When Sr2AuO2F (space group R-3m) is calculated with r²SCAN, the formation enthalpy is -2.58 eV/atom.